DFT results

* MnCl2 [Pnnm]: r2SCAN+U lead of parallel spins over the best other order -28.6 meV per magnetic atom
* MgTe2 [P-42_1m]: rev-vdW-DF2 computed least direct gap 1.00 eV